Calculated properties

DFT-PBEsol predicts that Pb2CdSSe2 [Cmc21, no. 36] (remark: doubtful) has a mean electronic relative permittivity of 14.98 and a long-wavelength refractive index (mean over directions) of 3.870.

HSE12s+SOC predicts that ZrCu3S4 [P-43m] has a volume of 22.9 Å³ per atom.